DFT results

According to HISS, InGaAsSb (I212121) has a computed VBM–CBM gap of 0.58 eV.
According to optPBE-vdW, CoRuMo6 (Pm-3, #200) (lattice parameters set to V6RuCo values) has a computed VBM–CBM gap of 0.00 eV.
According to AM05, InAlSb2 (P3m1) has a computed VBM–CBM gap of 0.40 eV.
According to HISS+SOC, Co2Mo (Cmcm, #63) (external pressure of 5 GPa) has a computed VBM–CBM gap of 0.00 eV.
At the PBE0 level, Cu2AgFrTe2 (C2/m, #12) shows a computed VBM–CBM gap of 3.04 eV.
According to HSE06 hybrid DFT, KCs3H4O4 (P1, #1) has a computed VBM–CBM gap of 5.29 eV.
At the HSE03+SOC level, CoPdSn2 (P-3m1) (on the lattice of CoCuSn2) shows a computed VBM–CBM gap of 0.00 eV.
At the M06-HF level, Mg4KAs3 (P4/mmm, #123) shows a computed VBM–CBM gap of 5.44 eV.
At the HISS level, Tl2CaI4 (C2/m, #12) (uniaxial strain ∥ [010]: -3.6%) shows a computed VBM–CBM gap of 3.36 eV.
At the r2SCAN meta-GGA level, VPt (P4/mmm) (+4.5% biaxial strain in the (100) plane) shows a computed VBM–CBM gap of 0.00 eV.
According to r2SCAN meta-GGA, AgLaOSe (P4/nmm, #129) has a computed VBM–CBM gap of 1.67 eV.
According to MGGAC, ZnScAsO (R-3m, #166) has a computed VBM–CBM gap of 0.75 eV.
At the HISS level, V2K2Br5Cl (Amm2, #38) (lattice parameters set to Rb2V2Br5Cl values) shows a computed VBM–CBM gap of 4.38 eV.
At the GGA-PBEsol level, SnHgAg2Se3S (Cm, #8) shows a computed VBM–CBM gap of 0.00 eV.
According to HSE06 hybrid DFT, AlPd2Y (P63/mmc, #194) has a computed VBM–CBM gap of 0.00 eV.
According to GGA-PBEsol, SnPt2 (I4/mmm, #139) has a computed VBM–CBM gap of 0.00 eV.
At the vdW-DF3-opt1 level, Ga3Cu2Sr (P6/mmm, #191) shows a computed VBM–CBM gap of 0.00 eV.
At the AM05 level, ZnHg5S2Te4 (P3m1, #156) (lattice parameters set to Cd5ZnS2Te4 values) shows a computed VBM–CBM gap of 0.00 eV.
According to HSE06 hybrid DFT, In2AlAs3 (P3m1) has a computed VBM–CBM gap of 1.01 eV.
According to MS2, ZnSnSbBi (R3m) has a computed VBM–CBM gap of 0.00 eV.
According to HSE06 hybrid DFT, indium niobate (C2/m, #12) has a computed VBM–CBM gap of 5.06 eV.
According to r2SCAN meta-GGA, Ga2S2Se (Imm2, #44) has a computed VBM–CBM gap of 1.10 eV.
According to SCAN, Ba3MgO (Pm-3m) (+2% biaxial strain in the (001) plane) has a computed VBM–CBM gap of 0.00 eV.
According to sX-LDA, zirconium monotelluride (I41md, #109) has a computed VBM–CBM gap of 0.00 eV.
At the AM05 level, Sn2Sc2O7 (C2/m, #12) shows a computed VBM–CBM gap of 3.01 eV.
At the SCAN0 level, PbZrO4 (I-4m2, #119) (lattice parameters set to ZrSnO4 values) shows a computed VBM–CBM gap of 4.14 eV.
At the TPSS level, CrV3Mo2Nb2C4 (I4mm, #107) shows a computed VBM–CBM gap of 0.00 eV.
At the HSE06 hybrid DFT level, PbSr4Te4Se (Cm, #8) shows a computed VBM–CBM gap of 2.37 eV.
According to AM05, Pt2Mn3 (P4/mmm, #123) (uniaxial strain ∥ [100]: -2%) (remark: not the ground state; doubtful) has a computed VBM–CBM gap of 0.00 eV.
According to r2SCAN meta-GGA, Mg6TeS5 (P31m, #157) has a computed VBM–CBM gap of 3.63 eV.
At the HSE12 level, BeMgC4 (Cmmm, #65) shows a computed VBM–CBM gap of 3.65 eV.
According to DFT-LDA, Sr2BN2Cl (R-3m) (on the lattice of Sr2BN2Br) has a computed VBM–CBM gap of 2.14 eV.